Calculated properties

crystal	symmetry	theory	result
CSeY2	R-3m, No. 166	Boltzmann equation in r2SCAN	r2SCAN BTE coherent share of κ_lat at 300 K 1.33 %; r2SCAN BTE mode-averaged phonon linewidth normalized by frequency at 300 K 1.62 %
Ag2O3	Fdd2, No. 43	Boltzmann equation in r2SCAN	r2SCAN BTE coherent share of κ_lat at 300 K 1.60 %; ratio of largest to smallest principal lattice thermal conductivity at 300 K from the phonon Boltzmann equation at the r²SCAN level 2.58; lattice thermal conductivity along the least conductive direction at 300 K (BTE, r2SCAN) 12.99 W/(m K); r2SCAN BTE mode-averaged phonon linewidth normalized by frequency at 300 K 0.54 %; mean κ_lat at T = 300 K obtained by solving the phonon Boltzmann equation with r2SCAN force constants 23.59 W/(m K); isotropically averaged lattice contribution to the thermal conductivity for a crystallite size of 50 nm at 300 K (DFT, r2SCAN) 8.7 W/(m K)
Cu3NbSe2Te2	Cmm2, No. 35	Boltzmann equation in r2SCAN+rVV10	r2SCAN BTE coherent share of κ_lat at 300 K 0.84 %; ratio of largest to smallest principal lattice thermal conductivity at 300 K from the phonon Boltzmann equation at the r²SCAN level 1.06; lattice thermal conductivity along the least conductive direction at 300 K (BTE, r2SCAN) 5.19 W/(m K); mean phonon Γ/ω (r2SCAN+vdW, 300 K) 1.2 %; r²SCAN+rVV10 κl,avg at T = 300 K 5.37 W/(m K)
huntite-type YGa3(BO3)4	R32	Boltzmann equation in r2SCAN	r2SCAN BTE coherent share of κ_lat at 300 K 10.73 %; ratio of largest to smallest principal lattice thermal conductivity at 300 K from the phonon Boltzmann equation at the r²SCAN level 1.31; lattice thermal conductivity along the least conductive direction at 300 K (BTE, r2SCAN) 4.62 W/(m K); r2SCAN BTE mode-averaged phonon linewidth normalized by frequency at 300 K 1.84 %; mean κ_lat at T = 300 K obtained by solving the phonon Boltzmann equation with r2SCAN force constants 5.10 W/(m K); isotropically averaged lattice contribution to the thermal conductivity for a crystallite size of 20 nm at 300 K (DFT, r2SCAN) 3.14 W/(m K)